{"formula": "Cs2PdH2", "sg": "Pnnm", "xc": "PET-OMat-S+D3(BJ) (machine-learned potential)", "K0 [GPa]": 12}
{"formula": "Cd4Zn2SeS3Te2", "sg": "Cm", "xc": "Stillinger-Weber (force field)", "K0 [GPa]": 65}